DFT results

formula & symmetry & case & theory & remark & result \\
\hline
orthorhombic TiRhP & No. 62 & - & PBEsol & - & Debye temperature from elastic constants 547.0 K \\
tetragonal CClN & No. 107 & under 1.5 GPa & RS-DDH & - & calculated smallest valence-to-conduction band gap at the same k-point 8.783 eV \\
rhombohedral SrBi2SnO6 & No. 146 & (10-10)-plane biaxial strain: -2.4% & PET-OMAD-S (machine-learned potential) & - & mean atomic volume 15.3 Å³/atom \\
trigonal ScInPo2 & No. 164 & - & PET-MAD-S 1.6 (machine-learned potential) & - & mean atomic volume 33.8 Å³/atom \\
tetragonal TaCo4Al3 & No. 123 & - & MACE-MPA-0 (machine-learned potential) & - & lowest Γ-point phonon frequency excluding acoustic modes (imaginary reported as negative) 78.20 cm-1 \\
tetragonal Ca2AgCuS2F2 & No. 115 & - & r2SCAN & doubtful & mh* (harmonic average over directions) 1.042 m_e \\
orthorhombic HfRh5 & No. 65 & +3% (100) biaxial strain, out-of-plane dimension fixed & PET-OMAD-S (machine-learned potential) & - & E_strained − E_unstrained 39.45 meV per atom; average in-plane stress (tensile positive) 14.00 GPa \\
cubic U3ReO12 & No. 229 & +2.25% (110) biaxial strain, out-of-plane dimension fixed & PBEsol & - & mean NN distance 1.982 Å; shortest Re–neighbor distance in the first coordination shell 1.864 Å; longest center-to-vertex distance in the Re coordination polyhedron 1.934 Å \\